Computed values

[PET-MAD-S 1.6 (machine-learned potential)] trigonal ordered MoSe0.5Te1.5 in P-3m1, ordered P-3m1 structure with 5% unlike-atom pairs (remark: doubtful: it includes the strain energy of another functional's geometry): E_form = -0.39 eV per atom
[PBE+D3(BJ)] trigonal ordered InSe0.875S0.125 in P3m1: E_form = -0.49 eV per atom
[DFT (PBE)] CdMnTe2 in I-42d (remark: not the ground state): E_form = -0.26 eV per atom
[DFT (PBE)] monoclinic BiInOF5 in C2/m (remark: doubtful: it includes the strain energy of another functional's geometry): E_form = -2.00 eV per atom